First-principles data

Formula, Symmetry, Case, Functional, Remark, Result
Ca5MnO6 (calcium manganese oxide), "C2/m, No. 12", -, r²SCAN+U, -, calculated band gap 3.49 eV
Dy3CoO6, Cmc21, -, r²SCAN, -, density 8.11 g/cm³; energy above competing phases 44 meV/atom
intermetallic DyCu2Ga2 (112) surface, "P4/nmm, No. 129", -, RPBE, -, adsorption energy of H by RPBE -0.378 eV; adsorption energy of CO by RPBE -0.75 eV; adsorption energy of H less that of CO by RPBE 0.38 eV
AsTeY, "Pnma, No. 62", -, "derived from HSE06, and from the study of doping limits (r²SCAN+rVV10, against HSE06's band edges)", -, span between the two doping limits 1.57 eV
Mg2ZnO3 (magnesium zinc oxide), "P-3m1, No. 164", -, r²SCAN, -, density 4.75 g/cm³; energy above competing phases 34 meV/atom; cohesive energy 4.73 eV/atom
Mo13O33 (molybdenum oxide), "C2, No. 5", -, r²SCAN, -, shear modulus 72 GPa; Young's modulus 190 GPa
O4SiZn2-III, "Pnma, No. 62", P substituting for Si (P_Si), a hydrogen-like model (on r²SCAN's band mass), a hydrogen-like estimate, "defect's donor level by HSE06, below the conduction-band bottom 0.12 eV; defect's deepest level by HSE06, from the nearer band edge 0.12 eV"
intermetallic Sr2Cu9Al (001) surface, "Cmmm, No. 65", -, r²SCAN, -, adsorption energy of whole H2O in r2SCAN -0.69 eV
intermetallic Mg3Rh3Bi, "R-3m, No. 166", -, r²SCAN, -, bulk modulus 112 GPa
Ta6C5 (tantalum carbide), "C2/m, No. 12", -, r²SCAN, -, formation energy -0.66 eV per atom
Y4AlSe3 (yttrium aluminum selenide), "Pm-3m, No. 221", -, r²SCAN+rVV10, -, formation energy -1.66 eV per atom
intermetallic SmCoGa5, "P4/mmm, No. 123", -, r²SCAN, -, volume 17.4 Å³ per atom
Y2Si (yttrium silicide), "Cmcm, No. 63", -, r²SCAN, -, shear modulus 38 GPa; Young's modulus 95 GPa
SrCa3Ti4O12 (strontium calcium titanium oxide), "Pm, No. 6", -, HSE06, -, calculated band gap with spin-orbit coupling 3.86 eV
CuMgP2O7, P-1, -, r²SCAN+U+rVV10, -, density 3.65 g/cm³; energy above competing phases 20 meV/atom
D022 Al3V, -, -, r²SCAN, -, bulk modulus 132 GPa
Ca4CoO6 (calcium cobalt oxide), "R-3c, No. 167", -, r²SCAN+U, -, largest atomic moment 1.06 μB; magnetisation 0.00 T; lead of parallel spins over the best other order -1 meV per magnetic atom
Ni2N, Pnnm, -, r²SCAN, -, formation energy 0.20 eV per atom
KPrMo2O8 (potassium praseodymium molybdenum oxide), "C2/c, No. 15", -, HSEsol, -, density 4.98 g/cm³; energy above competing phases -23 meV/atom
Cu6SnO8 (copper tin oxide), "Fm-3m, No. 225", -, r²SCAN, -, bulk modulus 150 GPa
ZnAlAsS, R3m, -, r²SCAN, -, formation energy -0.61 eV per atom
Ca2F2O2, "Cmce, No. 64", -, HSE06, -, calculated band gap 5.41 eV
Ag2Br3, R-3c, -, r²SCAN, the magnetic order is undecided, magnetic moment 0.17 μB per atom
O6Sc2Te, "P321, No. 150", -, r²SCAN+rVV10, -, magnetic moment 0.00 μB per atom